Calculations on the dissociation of adsorbed Al(CH3)3 into adsorbed Al(CH3)2 and CH3 on the Al/Ir-terminated IrAl(110) surface bearing 2.9 PF3 per nm² (surface cell area 1.02 nm²) with rev-vdW-DF2 (remark: this method missed its lab check on clean surfaces' barriers; a bond is so stretched that an adsorbate may be little more than its pieces; no saddle, as the path falls straight to the products) yield a highest energy on the proposed pathway, referenced to products adsorbed on separate slabs of 0.73 eV.
Calculations on the reaction H2O2* → 2 OH* on Mo(110) precovered with 1.1 PhMe per nm² (surface cell area 1.75 nm²) with optB88-vdW//rev-vdW-DF2 (remark: the same calculation in rev-vdW-DF2 missed its lab check on clean surfaces' barriers; a lower path, on which other bonds change too, may exist; no saddle, as the path falls straight to the products; a reactant or product has no intact minimum) yield a highest energy on the proposed pathway, referenced to products adsorbed on separate slabs of 5.17 eV and a maximum energy along the proposed reaction path, relative to the gas-phase reactant of -1.04 eV.
Calculations on dissociation of adsorbed H2 into 2 adsorbed H on Ru(10-15) precovered with 2.4 ethylbenzene per nm² (1.69 nm² cell, PhEt: ethylbenzene) with optB88-vdW//rev-vdW-DF2 (remark: the same calculation in rev-vdW-DF2 missed its lab check on clean surfaces' barriers; getting through the layer probably has a higher barrier; no saddle, as the path falls straight to the products) yield a highest energy on the proposed pathway, referenced to products adsorbed on separate slabs of 1.24 eV and a maximum energy along the proposed reaction path, relative to the gas-phase reactant of 0.08 eV.
With RPBE//rev-vdW-DF2, we obtain for the elementary step Si2H6* → 2 SiH3* on a tetragonal WSi2(112) slab with Si termination and 8.0 Cl/nm² preadsorbed (surface cell area 1.24 nm²) (remark: the surface itself rearranges; the layer has a lower arrangement that the search missed; may include a further rebuilding of the surface; no saddle, and the path may rise further) a highest energy on the proposed pathway, referenced to products adsorbed on separate slabs of 1.31 eV.